Crystal, System, Functional, Remark, "Fermi level, counted upwards from the conduction band minimum, at which the ion takes two electrons and parts into a neutral O vacancy and a distant ion (charge +1) [eV]"
O-site F dopant in amorphous InGaZnO (In/Ga/Zn = 2/1/1), mean of the values at the individual sites, DD-PBE0, a learned potential made the glass; not checked against measurements, 0.32
amorphous InGaZnO₄ (quenching rate = 3 K/ps) with one O atom replaced by Cl, mean of the values at the individual sites, HISS, "a learned potential made the glass; not checked against measurements; some of the neutral vacancies are shallow in r2SCAN, and may ionise in a larger cell", 0.23
O-site Cl dopant in amorphous InGaZnO (In/Ga/Zn = 3/1/1), "original O-site coordination: 1 Ga + 2 In at 1.83, 2.07 and 2.20 Å, respectively", DD-PBE0, a learned potential made the glass; not checked against measurements; one site in one model; includes a lasting rearrangement of the glass, 0.55
F_O in amorphous Ga-Zn oxide (Ga:Zn = 1:5), "at an O site with original Zn–O bond lengths of 1.96, 2.00, 2.02 and 2.03 Å", DD-PBE0, a learned potential made the glass; not checked against measurements; one site in one model, -0.24